- CoNi7 in P-6m2, neutral Ni vacancy defect (Vac_Ni) (site 2 of 3), 24-atom cell: DFT (PBEsol) density of states within about 0.4 eV of the Fermi energy 1.481 states/eV per atom, spin polarization ratio near the Fermi energy -69.93 %, net μ_spin per cell 18.3 Bohr magnetons, max. atomic spin moment m_s 1.844 Bohr magnetons
- Nb6Mo5Ge in C2/m, neutral Nb vacancy (next to 1 Ge, 7 Mo and 6 Nb), 24-atom cell: DFT (PBEsol) density of states within about 0.4 eV of the Fermi energy 0.765 states/eV per atom